formula & space group & system & theory & calculated VBM–CBM gap [eV] \\
\hline
trigonal Si$_5$C & P3m1, trigonal & - & optPBE-vdW & 0.00 \\
tetragonal CaTi$_2$Pt$_2$ & I4/mmm, tetragonal & constrained to the CaZr$_2$Pt$_2$ lattice & HSEsol & 0.00 \\
HfZr2As4 & I-42d & - & HSE06 & 0.00 \\
orthorhombic RuCo$_5$ & Cmmm, orthorhombic & - & r²SCAN & 0.00 \\
cubic LuSeCl & F$\bar{4}$3m, cubic & - & vdW-DF-C09 & 1.89 \\
monoclinic Pd$_3$Ag & C2/m, monoclinic & - & HSEsol & 0.00 \\
trigonal B$_3$PSb$_2$ & P3m1, trigonal & - & HISS+SOC & 0.75 \\
orthorhombic CdY$_3$N & Pmmm, orthorhombic & - & r²SCAN & 0.00 \\
Rb4HI3 & Pm-3m & - & LDA & 2.71 \\
Ag2ZnGeS2Se2 & Fmm2 & - & r²SCAN+rVV10 & 0.40 \\
Sc3GaN4 & Pmmm & +2.4% biaxial strain in the (010) plane, other dimensions held & revTPSS & 0.54 \\
BaCaZn2Si2 & P-3m1 & on the lattice of BaCaZn2Ge2 & AM05 & 0.00 \\